- In-Ga-Zn oxide (amorphous, 1:2:1 metal atomic ratio), O atom (bonded to 2 In and 2 Zn; 3.00 Å from the defect) at interstitial H (charge +1; as a hydroxyl; nearest metals Ga at 2.5 Å, Zn at 2.5 Å, Zn at 2.6 Å, In at 2.8 Å and Ga at 3.0 Å): LAK on r2SCAN geometries (remark: such values missed their lab check; a learned potential made the glass; the sign means little, as η is near 1) C_Q (e²qQ/h) of ¹⁷O 2.24 MHz